Simulation summary

compound  system  functional  remark  result
a-N₄₀O₂₀Si₄₀  Ag in an interstitial position  HSE06  this method failed its lab check in oxides; a learned potential made the glass  std. dev. of the +1/0 charge transition level (above VBM, over sites) 0.45 eV; std. dev. of the 0/-1 charge transition level (above VBM, over sites) 0.72 eV; std. dev. of the +1/-1 charge transition level (above VBM, over sites) 0.46 eV
a-O₆₆.₆₇Ti₃₃.₃₃  Hf substituting for Ti  HSE06  this method failed its lab check; a learned potential made the glass  std. dev. of the +1/0 charge transition level (above VBM, over sites) 0.24 eV
amorphous La2O3  Ga on La's site  HSE06  this method failed its lab check; a learned potential made the glass; the carrier often lies away from the defect  std. dev. of the +1/0 charge transition level (above VBM, over sites) 0.30 eV
a-Ge₃₃.₃₃O₆₆.₆₇  N substituting for O  HSE06  this method failed its lab check; a learned potential made the glass  std. dev. of the +1/0 charge transition level (above VBM, over sites) 0.47 eV; std. dev. of the 0/-1 charge transition level (above VBM, over sites) 0.28 eV
a-O₇₁.₄₃Ta₂₈.₅₇  Fe substituting for Ta  HSE06  this method failed its lab check; a learned potential made the glass; the carrier often lies away from the defect  std. dev. of the -3/-4 charge transition level (above VBM, over sites) 0.20 eV
a-Hf₁₆.₆₇O₆₆.₆₇Si₁₆.₆₇  H substituting for O  HSE06  this method failed its lab check; a learned potential made the glass  std. dev. of the +1/0 charge transition level (above VBM, over sites) 0.46 eV; std. dev. of the 0/-1 charge transition level (above VBM, over sites) 0.52 eV; std. dev. of the +1/-1 charge transition level (above VBM, over sites) 0.38 eV
a-Al₂₅Hf₁₂.₅O₆₂.₅  S substituting for O  HSE06  this method failed its lab check; a learned potential made the glass; the carrier often lies away from the defect  std. dev. of the 0/-1 charge transition level (above VBM, over sites) 0.29 eV
a-Ga₄₀O₆₀  Au substituting for Ga  HSE06  this method failed its lab check; a learned potential made the glass  std. dev. of the +1/0 charge transition level (above VBM, over sites) 0.16 eV; std. dev. of the 0/-1 charge transition level (above VBM, over sites) 0.20 eV; std. dev. of the -1/-2 charge transition level (above VBM, over sites) 0.20 eV; std. dev. of the 0/-2 charge transition level (above VBM, over sites) 0.19 eV